AgTi₃ (space group P4/nmm), Cd atom occupying an Ag lattice site, 1 of 8 replaced by PBEsol → density of states within about 0.4 eV of the Fermi energy 1.142 states/eV per atom
Ni₄CoY₂Ge₃ (space group P4̄m2) by BEEF-vdW → density of states within about 0.4 eV of the Fermi energy 0.805 states/eV per atom, spin polarisation of the electronic states near the Fermi level -19.58 %, highest spin magnetic moment among all atomic sites 1.655 μ_B
GaCoSc₂(110) slab (space group Fm3̄m), 6.8 Å thick film by PBEsol+SOC (remark: not the ground state) → net magnetic moment μ 0.1 μB per atom
ordered SnMoS₃.₅Te₀.₅ (space group Cm), Se atom occupying a S lattice site (site 4 of 5), 1 of 28 replaced by r2SCAN → unit-cell edge length a 12.84 angstrom, lattice parameter b 7.018 angstrom, unit-cell edge length c 7.576 angstrom, mean distance between the dopant and its 2 nearest neighbours 2.486 angstrom, volumetric strain based on volume per atom 0.465 %